Calculated properties

Ag3AsS4 (Pmn21)
functional: r2SCAN+D3(BJ)-ATM
computed highest occupied to lowest unoccupied eigenvalue gap: 0.990 eV

Ga3N2As (P63mc), neutral Ga vacancy (next to 3 N), 48-atom cell
functional: WC
computed highest occupied to lowest unoccupied eigenvalue gap: 0.000 eV

stannite-type CZTS, Y substituting for Sn, 1 in 4
functional: GGA-PBEsol
computed highest occupied to lowest unoccupied eigenvalue gap: 0.000 eV

Ti₃ZrC₂Se₂ (P3m1), neutral Se antisite on the Ti site (site 1 of 3), 32-atom cell
functional: PBE0
computed highest occupied to lowest unoccupied eigenvalue gap: 0.000 eV

Bi₄Ni₄Zr₂Hf (Fmm2), neutral Bi vacancy defect (8-fold site), 33-atom cell
functional: HSE
computed highest occupied to lowest unoccupied eigenvalue gap: 0.204 eV
net spin magnetic moment per cell: 1 μ_B
max. atomic spin moment m_s: 0.251 μ_B

Bi₂Se₃O₁₀ (C2/c), Te substituting for Bi, 1 in 4
functional: GGA-PBEsol
computed highest occupied to lowest unoccupied eigenvalue gap: 0.702 eV

Ga₆PAs₂Sb₃ (P3m1)
functional: B3PW91
remark: doubtful
computed highest occupied to lowest unoccupied eigenvalue gap: 0.173 eV

Al₄Ga₂AsSb₅ (P3m1), neutral Al vacancy defect (site 2 of 4), 36-atom cell
functional: r²SCAN
computed highest occupied to lowest unoccupied eigenvalue gap: 0.000 eV

Zn₄Hg₃CdS₈ (P3m1), neutral Zn vacancy defect (site 4 of 4), 48-atom cell
functional: r2SCAN0
computed highest occupied to lowest unoccupied eigenvalue gap: 0.000 eV

Sn₂GeSiO₈ (Imm2), W substituting for Sn (site 2 of 2), 1 in 8
functional: HISS
computed highest occupied to lowest unoccupied eigenvalue gap: 2.139 eV
net spin magnetic moment per cell: 2 μ_B
max. atomic spin moment m_s: 1.059 μ_B

ZnWO₄ (zinc tungstate) (P2/c), La substituting for W, 1 in 4
functional: HSE
remark: doubtful: the k-mesh, or the interpolation on it, may be too coarse
computed highest occupied to lowest unoccupied eigenvalue gap: 0.268 eV

Hg5Se3Te2 (Cm)
functional: GAM
computed highest occupied to lowest unoccupied eigenvalue gap: 0.000 eV